Formula; System; Method; Remark; Result
YPt3/N-terminated diamond(001) interface; -; r2SCAN with HSE06 band edges; this method failed its lab check; "electron barrier 3.40 eV; hole barrier 1.90 eV"
Y3Ga on top of a-Al2O3; -; r2SCAN; a learned potential made the glass; work function of the parted electrode 2.981 eV
film of ZnSnAs2(110) on CdGeAs2(110); -; HSE06; not checked against measurements; "valence offset (film less substrate) 0.05 eV; conduction offset (film less substrate) 0.25 eV"
ZrSiS–single-layer MoTe2 interface; -; r2SCAN+rVV10 with HSE06 band edges; this method failed a lab check: a barrier's change between two contacts, against spectra; "electron barrier 1.066 eV; hole barrier 0.31 eV"
RuAl(110)–single-layer BiOBr interface; -; r2SCAN+rVV10; -; "unrelaxed work of separation 0.533 J/m²; spacing 2.785 Å; work function of the contact 4.816 eV; change of vacuum level on adding the sheet -0.419 eV"
Pm-3m NbRh3(100) on I-4 ZnGa2Se4(100); -; r2SCAN+rVV10 with HSE06 band edges; this method failed a lab check: a barrier's change between two metals on one substrate; "electron barrier 1.55 eV; hole barrier 0.87 eV"
Te substituting for Ge or Si at the Si/Si0.75Ge0.25(001) interface; 1.66×10¹⁴ atoms/cm²; HSE06; the alloy is an ordered stand-in; "segregation energy (from the interior of Si0.75Ge0.25) -0.07 eV; segregation energy (from the interior of Si) -0.01 eV; partition energy (inside Si less inside Si0.75Ge0.25) -0.06 eV"
Pn-3m Cu2O(111) on 6H SiC(0001)B; -; r2SCAN+rVV10 with HSE06 band edges; -; "valence offset (film less substrate) 0.17 eV; conduction offset (film less substrate) -0.79 eV"
PtSe2(0001)/CaMg2Sb2(0001) interface; -; r2SCAN+rVV10; this method failed a lab check: work of separation; work of separation 0.47 J/m²
P-3m1 AgScSe2(0001) on I4/mmm Ba2ZrS4(110); -; r2SCAN+rVV10; -; "work of separation 0.70 J/m²; shortest distance across 2.48 Å; interface dipole -0.14 eV"
Bi(0001)/TaN-terminated tungsten carbide-type TaN(10−11) stack; -; r2SCAN+rVV10; -; "work of separation 1.18 J/m²; work of adhesion (at most twice the metal's surface energy) 0.62 J/m²; contact angle 0 degrees; spacing 2.65 Å"
Nb3Au/F-terminated diamond(001) interface; -; r2SCAN; -; interface energy -1.95 J/m²
P63/mmc PtSb(10-11) on Fd-3m TiW(100) [bcc (100)]; -; r2SCAN+rVV10; -; "work of separation 4.05 J/m²; shortest distance across 2.58 Å; contact potential 1.15 eV"
film of AgGaTe2(110) on GaSb(110); -; r2SCAN+rVV10 with HSE06 band edges; not checked against measurements; "valence offset (film less substrate) -0.52 eV; conduction offset (film less substrate) -0.08 eV"
MoSi2(001)/cubic TaN(100) interface; -; r2SCAN+rVV10; -; "work of separation 3.29 J/m²; shortest distance across 1.80 Å; contact potential 1.50 eV"
film of ZrSi2(010) on HoAuSn(110); -; r2SCAN+rVV10 with HSE06 band edges; "this method failed a lab check: a barrier's change between two metals on one substrate; 4f levels left out"; "electron barrier 0.05 eV; hole barrier -0.01 eV"
C49-TiSi2/α-Ga2O3(0001) interface; -; r2SCAN; -; interface energy -2.62 J/m²
Sb-doped WSi2(110)/Si(111) interface (Sb on Si site); 0.49×10¹⁴ atoms/cm²; r2SCAN; "a nearly equal site gives another shift; the Fermi level reaches a band edge; an idealized interface; this method failed its lab check"; shift of the electron barrier (doped less clean) -0.15 eV
GaAs/In0.6875Ga0.3125P on GaAs(001); -; HSE06 with spin–orbit coupling; -; "electron barrier from the first layer into the second -0.008 eV; hole barrier from the first layer into the second 0.374 eV; theoretical first layer's gap 1.304 eV; theoretical second layer's gap 1.670 eV"
WC(11-20)/BaAgSb(0001) interface; -; r2SCAN+rVV10; -; "shortest distance across 2.95 Å; interface dipole 3.16 eV"
Pnma Sb2S3(100) on Cmcm Sr2Ta2O7(010); -; r2SCAN+rVV10 with HSE06 band edges; -; "valence offset (film less substrate) 1.72 eV; conduction offset (film less substrate) -0.85 eV"
F-43m ZnTe(110) on Pm-3m LaAlO3(110); -; r2SCAN+rVV10 with HSE06 band edges; -; "valence offset (film less substrate) 2.54 eV; conduction offset (film less substrate) -0.29 eV"
C2/m Ta2Te3(20-1) on Cm AlGa3N4(010) [wurtzite (11-20)]; -; r2SCAN+rVV10; -; "shortest distance across 2.85 Å; interface dipole -0.27 eV"
a-La0.7Ca0.3O1.35 gate dielectric on 4H-SiC; -; r2SCAN with hybrid band edges; "a learned potential made the glass; this method failed a lab check: barrier for electrons"; electron barrier -0.175 eV